Computed values

Within DD-PBE0 on HSE06 geometries, Se on Si's site next to Te on Si's site in diamond cubic Si in Fd-3m (charge +1, spin 1/2, about C3v symmetry) (remark: probably depends on the cell's size; sensitive to the k-mesh) is found to have a total spin population on the Se atoms of 0.03 electrons, a total spin population on the Si atoms of 0.96 electrons and a total spin population on the Te atoms of 0.01 electrons.